DFT results

SrRh3Cu2 in P6/mmm / r2SCAN / maximum spin moment within an atomic sphere: 0.49 μB
Ag5Fe2F12 in C2/m / r2SCAN+U / maximum spin moment within an atomic sphere: 4.00 μB